We ran r2SCAN meta-GGA on Au₄SiGeO₆ (P1) and found that its volume is 14.8 Å³/atom.
When neutral antisite Mg on the Ca sublattice (MgCa) in CaMg₂Rh (Pnma) (32-atom cell) is calculated with HSE06 hybrid DFT, the DOS near E_F (about ±0.4 eV) is 0.394 states/eV per atom.
When a neutral Sn-on-Pb antisite (site 3 of 4) in Pb4Sn3S7 (Cm) (42-atom cell) is calculated with HSE06 hybrid DFT, the calculated max. energy gap near E_F is 0.235 eV and the calculated ε(lowest unoccupied) − ε(highest occupied) is 0.235 eV.
When the (110) surface of La8Zn (I4/mmm) (22.6 Å film) is calculated with HSEsol (remark: doubtful: it includes the strain energy of another functional's geometry), the surface energy σ is 0.73 J/m^2.
We ran r2SCAN meta-GGA on neutral antisite Fe on the La sublattice (FeLa) in NaLa₂FeO₆ (R3̄) (30-atom cell) and found that its total magnetic moment per cell is 14 Bohr magnetons and its maximum local spin moment is 3.977 Bohr magnetons.
We ran HSE06 hybrid DFT on a (001)-oriented slab of Ca₃Ni₄In₄ (about 8 Å thick (on the ordered crystal's own axes)) and found that its calculated E_gap is 0.00 eV.
We ran HSE06 hybrid DFT on an As-for-Ge substitution (AsGe) in Y₂GeO₅ (C2/c) (1 in 4) and found that its unit cell dimension a is 15.11 angstrom, its b is 6.807 angstrom, its c lattice constant is 10.47 angstrom, its average distance from the impurity site to the 4 nearest atoms is 1.797 angstrom and its relative change in volume per atom is -0.092 %.
When HfSnS₃Se (Imm2) is calculated with PET-OMAD-S (machine-learned potential), the bulk elastic modulus is 39 GPa.
We ran r2SCAN meta-GGA on Ga substituting for Au (14-fold site) in Ca3ScAu4 (P4/mmm) (1 in 16) and found that its average distance from the impurity site to the 14 nearest atoms is 3.323 angstrom and its relative change in volume per atom is 0.222 %.
We ran r2SCAN meta-GGA on the (100) surface of Sc2Cu2In (P4/mbm) (7.1 Å film) (remark: doubtful) and found that its DOS near E_F (about ±0.2 eV) is 0.924 states/eV per atom.
We ran r2SCAN meta-GGA on a neutral Ti monovacancy (v(Ti)) (site 3 of 3) in HfTi₃VN₅ (Cm) (30-atom cell, from the pure elements) (remark: doubtful: the cells may be in different spin or electronic states, so their differences needn't come from the stated change) and found that its defect formation enthalpy ΔH_f is 2.17 eV.
We ran GGA-PBEsol on a (100) film of CaIr2GaSi (about 8 Å thick (on the ordered crystal's own axes), with La for the outermost Ca) and found that its ⟨d_NN⟩ is 2.515 angstrom, its vertical distance between the top and bottom atoms is 6.403 angstrom and its nearest-neighbour distance from a substitution site to the rest of the slab is 3.034 angstrom.
When a Te-for-I substitution (TeI) (site 1 of 3) in ordered Cs₀.₂Rb₀.₈I (Immm) (1 in 15) is calculated with GGA-PBEsol, the total magnetic moment per cell is 1 Bohr magnetons.
When the (10-11) surface of Pt2Sn5 (R-3m) (11.7 Å film) is calculated with r2SCAN meta-GGA, the surface energy σ is 0.53 J/m^2.
When the RuNi₂Cu(110) surface (P4/mmm) (7.3 Å film) is calculated with GGA-PBEsol, the WF is 4.99 eV.
We ran HSEsol on the LiNbO3-type MgSnO₃(112̄0) surface (5.3 Å film) and found that its calculated lowest direct band-gap energy E_dir is 2.959 eV.
When a Si-for-Ga substitution (SiGa) (site 1 of 3) in Ca₃Ga₅ (P2₁/m) (1 in 20) is calculated with r2SCAN meta-GGA, the unit cell dimension a is 4.454 angstrom, the b is 14.85 angstrom, the c lattice constant is 5.772 angstrom, the average distance from the impurity site to the 2 nearest atoms is 2.560 angstrom and the relative change in volume per atom is -0.541 %.
We ran HISS on the (100) surface of InGa2AsSb2 (Imm2) (8.6 Å film) and found that its calculated E_gap is 1.59 eV.
Experiment gives SrCu2SiS4 (trigonal) a density of 3.825 g/cm³ (from X-ray cell). We ran HSE06 hybrid DFT on SrCu₂SiS₄ (I4̄2m) and found that its unit cell dimension a is 6.247 angstrom, its c lattice constant is 8.212 angstrom, its volumetric mass density is 3.845 g/cc, its ⟨d_NN⟩ is 2.299 angstrom and its shortest interatomic contact is 2.123 angstrom.
When ordered In₂Te₀.₅S₀.₅ (C2/m) is calculated with PBEsol+D3(BJ), the DOS near E_F (about ±0.4 eV) is 0.336 states/eV per atom.
We ran r2SCAN meta-GGA on the BaCdOPo(112̄0) surface (P6₃mc) (8.9 Å film) and found that its conduction band minimum below the vacuum level is 2.61 eV.
When Fe₂CoPt₃ (Cmmm) is calculated with GGA-PBEsol, the magnetization M is 1.46 μB/atom.
We ran HSE06 hybrid DFT on the (100) surface of In2GaPSb2 (I-4m2) (10.9 Å film) and found that its calculated E_gap is 1.02 eV.
When Al₈P₂As₃Sb₃ (Cm) is calculated with HSE06 hybrid DFT, the calculated max. energy gap near E_F is 1.443 eV and the calculated ε(lowest unoccupied) − ε(highest occupied) is 1.443 eV.
When Mg₂Pd₃Zn (P4/mmm) is calculated with r2SCAN meta-GGA, the volume is 15.1 Å³/atom.
We ran HSE06 hybrid DFT on the (100) surface of Nb5In2 (C2/m) (14.9 Å film) and found that its DOS near E_F (about ±0.2 eV) is 0.586 states/eV per atom.
When neutral antisite Ti on the Ta sublattice (TiTa) in Ti₂TaNbC₃ (R3m) (28-atom cell, from the pure elements) is calculated with GGA-PBEsol, the defect formation enthalpy ΔH_f is -0.38 eV.
When the CoTi₂Se₄(001) surface (C2/m) (10.7 Å film) is calculated with GGA-PBEsol, the DOS near E_F (about ±0.2 eV) is 0.583 states/eV per atom, the near-E_F spin polarization is 7.56 % and the maximum local spin moment is 0.474 Bohr magnetons.
When an In-for-Al substitution (InAl) in Y₂Co₃AlGe₄ (P4̄m2) (1 in 4) is calculated with r2SCAN meta-GGA (remark: doubtful: the cells may be in different spin or electronic states, so their differences needn't come from the stated change), the unit cell dimension a is 4.052 angstrom, the c lattice constant is 10.11 angstrom and the relative change in volume per atom is 1.898 %.
We ran r2SCAN meta-GGA on La6RhCo (R-3) and found that its unit cell dimension a is 6.870 angstrom and its c lattice constant is 19.90 angstrom.
We ran HISS on a W-for-Ag substitution (WAg) in chalcopyrite AgAlS₂ (I4̄2d) (1 in 8) and found that its calculated ε(lowest unoccupied) − ε(highest occupied) is 0.947 eV, its total magnetic moment per cell is 5 Bohr magnetons and its maximum local spin moment is 2.908 Bohr magnetons.
When a neutral Ga monovacancy (VGa) (site 3 of 4) in Ga₄Al₃P₄As₃ (Imm2) (28-atom cell, from the pure elements) is calculated with HSE06 hybrid DFT (remark: doubtful: it includes the strain energy of another functional's geometry), the defect formation enthalpy ΔH_f is 4.66 eV.